Sr2BeN2 (I4/mmm) by DFT (r2SCAN) → density 4.09 g/cm³, energy above competing phases -32 meV/atom, cohesive energy 4.38 eV/atom
ZrNi4P2 (P42/mnm) by DFT (r2SCAN) → energy of formation -0.85 eV per atom
CaAl9ZrO15(BO3) (#176) by derived from r2SCAN and from diffusion Monte Carlo on cohesion (with LDA's fixed nodes) → cohesive energy per volume by diffusion Monte Carlo 0.706 eV/Å³
FeIrO4 (I41md) by DFT (r2SCAN) → energy of formation -1.18 eV per atom
ScAsO3 (#160), (12-32) facet by DFT (r2SCAN) → surface energy 0.87 J/m²
GaSiO3 (#1) by DFT (r2SCAN) → bulk modulus 48 GPa
terbium chromate(V) (#88) by r2SCAN+U → density 6.43 g/cm³, energy above competing phases 10 meV/atom
PbCuF6 (P-1) by r2SCAN+U → net moment 0.00 μB per atom
Ti2ZnN (P63/mmc) by DFT (PBEsol) → energy of formation -1.14 eV per atom
AcVO4 (#14) by r2SCAN+U → bulk modulus 98 GPa
MgCoGa (#63), (001) facet by DFT (r2SCAN) → surface energy 1.30 J/m²
Fe5Sn7 (#107) by r2SCAN+DMFT at 600 K with a fixed double counting, paramagnetic → paramagnet's gap by DMFT 0.0 eV, largest instantaneous local moment along one axis by DMFT 2.22 μB, lasting local moment by DMFT 1.57 μB